Calculated properties

* CrTa₂Ge₃C₆ in P3m1: r2SCAN meta-GGA polycrystalline transverse sound velocity 3.495 km/s, θD^el 497.1 K